First-principles data

Within TM, a neutral missing silicon atom (next to 6 Cu, 2 Hf and 1 Ti) in monoclinic Hf2TiCu4Si4 [C2/m, No. 12] (33 atoms per supercell, pure elements as reference) (remark: doubtful: it includes the strain energy of another functional's geometry) is found to have a formation energy E_f of 2.46 eV. Within GGA-PBEsol, a neutral Hg-on-Te antisite (site 4 of 6) in Cd3HgZn2Te6 [P3m1] (36-atom cell, from the pure elements) (remark: doubtful) is found to have a formation energy E_f of 2.52 eV. A neutral lithium-on-cobalt antisite defect in trigonal Na2LiCoH6 [P-3m1, No. 164] (60 atoms per supercell, pure elements as reference) was studied in r²SCAN, where its formation energy E_f equals 5.19 eV. A neutral oxygen interstitial in orthorhombic RuRh3Al4 [Pmmm, No. 47] (32 atoms per supercell, pure elements as reference) was studied in MACE-MPA-0 (machine-learned potential), where its formation energy E_f equals 0.93 eV. A neutral missing palladium atom (site 3 of 3) in tetragonal Sr2Pd4P3Sb [P-4m2, No. 115] (30 atoms per supercell, pure elements as reference) was studied in HSE (remark: doubtful: it includes the strain energy of another functional's geometry), where its formation energy E_f equals 1.14 eV. A neutral missing molybdenum atom in tetragonal TiMo2Pt [P4_2/mmc, No. 131] (32 atoms per supercell, pure elements as reference) was studied in r2SCAN+SOC (remark: doubtful: it includes the strain energy of another functional's geometry), where its formation energy E_f equals 2.24 eV. Within HSE, a neutral missing aluminum atom in a sheet of AlGeTe3 (40 atoms per supercell, pure elements as reference) (remark: doubtful: it includes the strain energy of another functional's geometry) is found to have a formation energy E_f of 3.99 eV. A neutral S vacancy in Cd3ZnSSe3 [Pm] (32-atom cell, from the pure elements) was studied in r²SCAN, where its formation energy E_f equals 3.01 eV. A neutral missing antimony atom (4-fold site) in tetragonal LaCuPdSb2 [P4/nmm, No. 129] (40 atoms per supercell, pure elements as reference) was studied in r²SCAN, where its formation energy E_f equals 0.56 eV. Within GGA-PBEsol, a neutral calcium-on-magnesium antisite defect in trigonal CaMgZn2Al2 [P-3m1, No. 164] (36 atoms per supercell, pure elements as reference) is found to have a formation energy E_f of -0.17 eV. Within SOGGA, a neutral Ru-on-Co antisite in MgRuCoSi [F-43m] (32-atom cell, from the pure elements) is found to have a formation energy E_f of 0.24 eV. Within HSE, a neutral carbon-on-nitrogen antisite defect (site 3 of 3) in tetragonal Hf4ZrC2N3 [I4mm, No. 107] (50 atoms per supercell, pure elements as reference) (remark: doubtful: it includes the strain energy of another functional's geometry) is found to have a formation energy E_f of 1.06 eV. Within OFR2, a neutral missing silicon atom (next to 2 Co, 4 Ni and 3 Pt) in monoclinic CoPt4Ni3Si4 [Pm, No. 6] (24 atoms per supercell, pure elements as reference) (remark: doubtful: it includes the strain energy of another functional's geometry) is found to have a formation energy E_f of 2.83 eV. A neutral missing nitrogen atom in tetragonal Sr2PtAuN [P4/mmm, No. 123] (30 atoms per supercell, pure elements as reference) was studied in vdW-DF3-opt1 (remark: doubtful: it includes the strain energy of another functional's geometry), where its formation energy E_f equals 2.03 eV. A neutral missing nickel atom (14-fold site) in rhombohedral Au2Ni3Sn2 [R-3m, No. 166] (28 atoms per supercell, pure elements as reference) was studied in PET-OMat-S (machine-learned potential), where its formation energy E_f equals 0.18 eV. A neutral nickel-on-ruthenium antisite defect in trigonal RuNiCuAl3 [P3m1, No. 156] (36 atoms per supercell, pure elements as reference) was studied in r²SCAN, where its formation energy E_f equals -0.09 eV. Within r²SCAN, a neutral missing gold atom in cubic V6IrAu [Pm-3, No. 200] (32 atoms per supercell, pure elements as reference) is found to have a formation energy E_f of 3.68 eV. A neutral Se interstitial in MgIn2Se4 [Fd-3m] (28-atom cell, from the pure elements) was studied in PBEsol+D3(BJ) (remark: doubtful: it includes the strain energy of another functional's geometry), where its formation energy E_f equals 0.80 eV. A neutral Zr-on-Al antisite in Zr3PdCu2Al3 [P31m] (27-atom cell, from the pure elements) was studied in OFR2 (remark: doubtful: it includes the strain energy of another functional's geometry), where its formation energy E_f equals 1.99 eV. A neutral missing calcium atom (site 3 of 5) in tetragonal SrCa11 [P4/mmm, No. 123] (supercell size: 24 atoms, chemical potential limit: Sr-rich) was studied in GGA-PBEsol, where its formation energy E_f equals 1.23 eV. Within GGA-PBEsol, a neutral missing platinum atom (site 2 of 3) in tetragonal La2Pt4InSi3 [P-4m2, No. 115] (30 atoms per supercell, pure elements as reference) is found to have a formation energy E_f of 2.00 eV. A neutral palladium-on-yttrium antisite defect in tetragonal Y2PdAg [P4/mmm, No. 123] (32 atoms per supercell, pure elements as reference) was studied in GGA-PBEsol, where its formation energy E_f equals 0.27 eV. Within r2SCAN+rVV10, a neutral fluorine interstitial in monoclinic Sr2HfTiO6 [C2/m, No. 12] (30 atoms per supercell, pure elements as reference) (remark: doubtful: it includes the strain energy of another functional's geometry) is found to have a formation energy E_f of -0.45 eV. A neutral Al-on-Sc antisite in ScPt6Al [P4/mmm] (32-atom cell, from the pure elements) was studied in GGA-PBEsol, where its formation energy E_f equals 1.54 eV.